Calculations on Nb on Hf's site next to interstitial H in monoclinic HfO2 (space group P21/c) (charge +1, spin 1/2, about C1 symmetry, nucleus: Hf with 7 O at 2.04 to 2.24 Å, 3.52 Å from the atom with the most spin) with PBEsol on HSE06 geometries yield a spin-up minus spin-down electron count in the atom's Voronoi cell of 0.005 electrons.
With r²SCAN on HSE06 geometries, we obtain for F on O's site next to La on Zr's site in HfZrO4 (space group Pc) (polar orthorhombic phase, Hf and Zr in alternate (001) planes, charge +1, spin 1/2, on the O site with 2 Hf and 1 Zr at a mean 2.11 Å, about C1 symmetry, nucleus: Hf with 7 O at 2.01 to 2.33 Å, 2.09 Å from the atom with the most spin) (remark: a lower, rearranged state exists) a spin-up minus spin-down electron count in the atom's Voronoi cell of -0.010 electrons.
With r²SCAN on HSE06 geometries, we obtain for a Mg_Si-Sc_Si pair in 4H-silicon carbide (4H polytype, charge -1, spin 1, on the hexagonal site of Si and the quasi-cubic site of Si, about C1 symmetry, nucleus: C with 3 Si at 1.82 to 1.84 Å and 1 Mg at 2.06 Å, 3.24 Å from the atom with the most spin) (remark: the ground state is unsure) a spin-up minus spin-down electron count in the atom's Voronoi cell of 0.142 electrons.
With PBEsol on HSE06 geometries, we obtain for Pt on Si's site next to Se on Si's site in diamond cubic Si (space group Fd-3m) (charge +1, spin 1/2, about C1 symmetry, nucleus: Si with 3 Si at 2.33 to 2.37 Å and 1 Pt at 2.34 Å, 2.34 Å from the atom with the most spin) (remark: sensitive to the k-mesh) a spin-up minus spin-down electron count in the atom's Voronoi cell of 0.087 electrons.
With hybrid DFT (HSE06), we obtain for a Ca_Al-Hf_Al pair in α-alumina (charge +1, spin 1/2, about C1 symmetry, nucleus: Hf with 6 O at 2.00 to 2.07 Å, part of the defect, 5.35 Å from the atom with the most spin) a spin-up minus spin-down electron count in the atom's Voronoi cell of 0.000 electrons.
With r²SCAN on HSE06 geometries, we obtain for Y on La's site next to a vacancy of O in hexagonal La2O3 (space group P-3m1) (charge -1, spin 1/2, on the O site with 6 La at a mean 2.73 Å, about C1 symmetry, nucleus: La with 7 O at 2.31 to 2.76 Å, 3.96 Å from the atom with the most spin) (remark: this charge is never the stable one; the defect's images may have set the spin's place) a spin-up minus spin-down electron count in the atom's Voronoi cell of 0.007 electrons.